Simulation summary

r2SCANh gives BiCrS3 (#161) an electronic band gap (r2SCANh hybrid meta-GGA) of 0.86 eV and a minimum direct gap minus fundamental gap from r2SCANh of 0.24 eV.

r2SCAN's bands with HSE06's correction to the gap (with spin-orbit coupling) gives aluminum antimonate (AlSbO4) (#13) (temperature: 300, carriers: electrons, doping: 19) a calculated band gap with SOC of 4.32 eV.

DFT (r2SCAN) gives thorium diselenide (ThSe2) (#85) an ε_∞ of 8.99, a frequency of the lowest-lying optical mode of 48 cm^-1, a maximum phonon frequency ω_max at Γ (with NAC) of 220 cm^-1, a total width Δω of the hyperbolic spectral ranges of 56 cm^-1 and a wavenumber of the lowest infrared-active vibration of 50 cm^-1.

hybrid DFT (HSE06) predicts that RbHI2 (I4/mcm) has a calculated minimum direct energy gap of 4.84 eV.

phonons alone in r2SCAN, at 300 K gives LiBaAuSbAs (#129) a r2SCAN electron mean free path at 300 K of 7.3 nm.

r2SCAN+rVV10 gives NdPt2O4 (P42/mmc) an intraband plasma frequency maximised over crystal directions of 4.14 eV and a largest minus smallest principal plasma frequency of 3.25 eV.

DFT (r2SCAN) gives Mg2RhSb (Fm-3m) a formation energy per atom of -0.23 eV/atom.

hybrid DFT (HSE06) gives CH3Cl (#36) a calculated minimum direct energy gap of 7.23 eV.

DFT (PBE) gives TaIrGe (#107) a mean atomic volume of 15.6 A^3/atom.

r2SCAN+rVV10 gives Cs3BeIBr4 (I4/mcm) a mean atomic volume of 38.5 A^3/atom.

G0W0 with spin-orbit coupling gives strontium nitride hydride (Sr2NH) (#166) a calculated band-gap energy of 2.98 eV.

HSE06+D3 gives Ba2BiInSe5 (#36) a calculated minimum direct energy gap of 2.15 eV, a density of 6.32 g cm⁻³ and an energy relative to competing phases of -28 meV/atom. Measurements on Ba2BiInSe5 (Cmc21) find a density of 6.049 g/cm³ (single crystal, 293 K, X-ray density, single-crystal X-ray diffraction).